{"compound": "non-crystalline In–Ga–Zn oxide with [In]:[Ga]:[Zn] = 3:1:2", "system": "O atom (neighbours Zn at 1.93 Å (which has 4 O), Zn at 2.11 Å (4 O), In at 2.18 Å (5 O), In at 2.33 Å (5 O); 2.49 Å from the defect) at an O vacancy (charge +2; the missing O was bonded to 1 In and 3 Zn; nearest metals Zn at 2.2 Å, In at 2.3 Å, Zn at 2.5 Å, Zn at 2.5 Å and Zn at 3.4 Å), broadening = 1 eV, energy calibrated to expt. ZnO peak", "method": "LAK with a full core hole on r²SCAN geometries", "remark": "such values missed their lab check; a learned potential made the glass", "E_peak (O K-edge XAS, peak 5 of 5) [eV]": 545.5}
{"compound": "amorphous InZnO_x (In/Zn = 1/1)", "system": "O atom (bonded to 1 In and 3 Zn at 1.97 to 2.11 Å), quenched structure 6, no defects", "method": "LAK on r²SCAN geometries", "remark": "such values missed their lab check; a learned potential made the glass; the sign means little, as η is near 1", "nuclear quadrupole coupling constant C_Q of ¹⁷O [MHz]": 2.32}
{"compound": "Pt(NH3)3(OH)⁺ (aq)", "system": "singlet square-planar complex", "method": "B3LYP-D4/C-PCM with no outer waters", "shortest Pt–ammonia bond [Å]": 2.067, "maximum Pt–NH3 distance [Å]": 2.080, "Pt–OOH distance [Å]": 2.019}
{"compound": "monoclinic hafnium(IV) oxide", "system": "pair made of a Ta substitutional on Hf and a Sn substitutional on Hf, total magnetization (μB): 0 for q = +1, 1 for q = 0, metastable minimum for q = 0", "method": "r²SCAN + one-dimensional multiphonon theory with HSE06 coupling", "remark": "one charge is never the lowest (negative U); from an extrapolated curve; near or past the s-wave limit, so it only shows fast capture; such values missed their lab check badly, and real capture can be far faster", "electron capture cross section by direct multiphonon emission at 300 K for the defect in charge state +1 [cm²]": 1.9e-13}
{"compound": "Si-N cleavage reaction in silicon nitride wet etching by aqueous H2PO4⁻ (model cluster Si(NH2)2F-NHSiH3)", "system": "associative attack at 1 molar etchant, with 3 more water molecules included explicitly", "method": "PBE0-D3(BJ)/SMD//B3LYP-D4", "remark": "this method missed its lab check; the change with temperature is unreliable; probably overstates the barrier, as another protonated group would leave first; rough, as its top isn't a saddle; B3LYP-D4 and ωB97M-V disagree, so the saddle may be misplaced; ωB97M-V's Si-N barriers are far below those from measured etch rates", "per-bond log10 TST rate (rate in s⁻¹) for 1 M etchant at T = 80 °C": 3.8, "per-bond log10 TST rate (rate in s⁻¹) for 1 M etchant at T = 160 °C": 5.7}
{"compound": "aqueous conversion of [FeI(H2O)5]⁺ (octahedral, quintet) to [FeI(H2O)4]⁺ (trigonal bipyramidal, quintet)", "system": "equation balanced using liquid H2O", "method": "LC-ωPBE-D3(BJ)/SMD//B3LYP-D4 with no outer waters", "remark": "not checked against measurements", "standard Gibbs free energy change at 25 °C [kJ mol⁻¹]": 4.9}
{"compound": "fourth transition state in the aqueous cleavage of the Si-O bond of SiF3-OTi(OH)3 (a cluster model of a silicate of Ti) by HF2⁻", "system": "3 further explicit waters, etchant at 1 mol/L, associative path; at this point: Si-O breaks", "method": "ωB97M-V/SMD//B3LYP-D4", "Wiberg bond index of the Si–O bond to the leaving group": 0.04, "IAO net charge q(Si) of the central atom [e]": 2.09, "IAO charge q(O) of the leaving atom [e]": -0.79}
{"compound": "gaseous SnFCl2", "system": "name: dichlorofluorotin", "method": "G0W0@ωB97X-D3(BJ)//ωB97X-D3(BJ)", "remark": "not checked against measurements", "binding energy of the occupied level numbered 7 from the HOMO, degenerate sets counted once [eV]": 14.6, "binding energy of the occupied level numbered 8 from the HOMO, degenerate sets counted once [eV]": 14.7, "binding energy of the occupied level numbered 9 from the HOMO, degenerate sets counted once [eV]": 14.8, "binding energy of the occupied level numbered 10 from the HOMO, degenerate sets counted once [eV]": 15.0, "binding energy of the occupied level numbered 11 from the HOMO, degenerate sets counted once [eV]": 17.2, "binding energy of the occupied level numbered 12 from the HOMO, degenerate sets counted once [eV]": 17.7}